Calculated properties

crystal & symmetry & system & functional & result \\
\hline
tetragonal intermetallic Pd$_{2}$ZnIn$_{2}$ & P4/mbm, tetragonal & (100) face, 3.4 Å thin film & DFT (r2SCAN) & surface energy 1.2 J/m² \\
monoclinic Ge4 Si3 Sn5 & Cm, monoclinic & - & DFT (PBEsol) & density of states within about 0.4 eV of the Fermi level 0.189 states/eV per atom \\
tetragonal copper nickel zinc telluride (Cu$_{2}$NiZnTe$_{4}$) & I-42m, tetragonal & Cr atom occupying a Cu lattice site (Cr$_{Cu}$), site fraction 1/8 & DFT (PBEsol) & density of states within about 0.4 eV of the Fermi level 0.704 states/eV per atom; spin polarisation near the Fermi level 4.69 %; largest spin moment on one atom 3.016 μB \\
hexagonal intermetallic Y$_{3}$IrNi$_{2}$Al$_{3}$ & P-62m, hexagonal & - & DFT (PBEsol) & bulk modulus 107 GPa \\
monoclinic Rh1 Sb1 Se4 & C2/m, monoclinic & - & r2SCAN+D3(BJ) & hole mass (harmonic mean over directions) 0.324 m_e \\
tetragonal La5 N1 S4 & I4/mmm, tetragonal & (100) face, 8.1 Å thin film & r2SCAN+SOC & calculated band gap 0.0 eV \\
SnGe & Cm & neutral Ge-on-Sn antisite (next to 3 Ge and 1 Sn), 36-atom cell & DFT (PBEsol) & density of states within about 0.4 eV of the Fermi level 0.113 states/eV per atom \\
hexagonal H1 Lu1 Te1 & P-6m2, hexagonal & - & SevenNet-l3i5 (machine-learned potential) & lowest optical phonon at the zone centre (negative if imaginary) 120.8 cm⁻¹ \\